Simulation summary

Compound, System, Theory, Remark, Aluminum-27 A-tensor principal value closest to zero [MHz], Intermediate-magnitude principal component of A(²⁷Al) [MHz], Principal ²⁷Al hyperfine coupling of largest magnitude [MHz]
corundum (Al2O3), "O_i-O_i pair, charge +2, spin 1, about C1 symmetry, nucleus: Al with 6 O at 1.83 to 2.00 Å, 1.86 Å from the atom with the most spin", DFT-HSE06, the isotropic part lacks core polarization, -8.42, -10.2, -10.6